At the RPBE level, orthorhombic MgAl2SiN4 in #31 (remark: +0.30 eV on another face) shows an Ead of H using RPBE of -0.68 eV.

At the r2SCAN level, Al31VO48 in R3 shows a bulk elastic modulus of 255 GPa.

According to r²SCAN+U+rVV10, Ni7RuO16 in P-3m1 (remark: the magnetic order is undecided) has a net magnetic moment μ of 0.08 μ_B/atom.

According to r2SCAN, orthorhombic Pr2Ti3O8Br2 in #60 has a volume per atom of 15.2 Å³/atom.

According to HSE06+D3, triclinic Sb2OS2 in #2 has a computed electronic band gap of 1.78 eV.

Measurements on YMoB4 (Pbam) find a band gap of 0.28 eV (resistivity vs temperature). At the G0W0@r²SCAN level, YMoB4 in Pbam shows a bandgap calculated with G0W0 of 0.39 eV.

At the r²SCAN+rVV10 level, rhombohedral Pr4EuN5 in #166 shows a volume per atom of 17.3 Å³/atom.

According to HSE06, rhombohedral Ba6SrZr(BO3)6 in #148 has a computed minimum direct band gap of 5.93 eV and a computed band gap in the presence of spin-orbit coupling of 5.86 eV.